Simulation summary

Crystal, Space group, Functional, Incompressibility [GPa], experiment
IrSiTe, Pbca, r2SCAN+rVV10, 151, -
Sr2MgGeTe, P6_3/mmc, r2SCAN+rVV10, 39, -
RhSn2, I4/mcm, r2SCAN meta-GGA, 122, -
NiRh3, Cmcm, r2SCAN meta-GGA, 246, -
Ti3W3C5N, P6_3mc, r2SCAN meta-GGA, 336, -
NaNd2FeO6, P2_1/c, r2SCAN+U, 125, -
Y5TaN6, C2/m, r2SCAN meta-GGA, 193, -
cupric chromate, Cmcm, r2SCAN+U, 82, -
LiSr7GdMg7O16, Pm, r2SCAN meta-GGA, 112, -
Cu2Zn2Ge, P-3m1, DFT (PBEsol), 110, -
ZnCl2, P21/c, r2SCAN+rVV10, 17, ZnCl2 (distorted CdI2 type): bulk modulus = 45 GPa (high-pressure form)
TiBe2C2, Pnnm, r2SCAN meta-GGA, 139, -
CaMg4O5, C2/m, r2SCAN meta-GGA, 149, -
Tl4In2Cr3HfTi2Se16, C2, r2SCAN meta-GGA, 33, -
WMoNi2P4, Pmmn, r2SCAN meta-GGA, 202, -
CsSnSe2S, P-1, r2SCAN+rVV10, 20, -